Calculations on Pt3NiGeSi3 in Pm with WC (remark: doubtful: it includes the strain energy of another functional's geometry) yield a mixing energy relative to Pt4GeSi3 and Ni4GeSi3 in the Pm structure of 6.084 meV per atom.